First-principles data

When the initial uptake of (2,4-dimethylpentadienyl)(ethylcyclopentadienyl)ruthenium after the inhibitor butanal (100 Pa; a full layer wherever it stays) on clean TiN(100) vs. a-SiO2 with 4.1 OH/nm² (p_precursor = 10 Pa) is calculated with transition-state theory on r2SCAN+rVV10 (no better than guessing on published processes) (remark: this method missed its lab check on sticking probabilities; first steps on ideal surfaces, not a film's selectivity; one patch of a glass that a learned potential made; the slab has a lower form; this approach missed its lab check on selectivity; uptake on SiO2 is rough; uptake on TiN(100) may be too low), the decimal log of the ratio of uptake rates on TiN(100) and on SiO2 at 250 °C is -52.9 and the decimal log of the ratio of uptake rates on TiN(100) and on SiO2 at 350 °C is -45.4.